Computed values

- Co₁₁Ga (P-3m1), double counting: fixed, kelvin: 600: r2SCAN+DMFT at 600 K with a fixed double counting, paramagnetic computed paramagnetic-phase band gap from dynamical mean-field theory 0.0 eV
- Co6Ni5Te2 (P4mm): DFT-r2SCAN (remark: the magnetic order is undecided) maximum magnetic moment on an individual atom 2.08 μ_B, magnetisation μ0M 0.93 T, magnitude of the spin polarization at the Fermi level 37 %, energy gain of the FM state over the most stable alternative spin configuration 1 meV per magnetic atom
- CsTi12Mo3C12O6 (P-62m): DFT-r2SCAN magnetic moment 0.00 Bohr magnetons per atom
- RbAg₂Se₂ (Cm): DFT-r2SCAN magnetic moment 0.00 Bohr magnetons per atom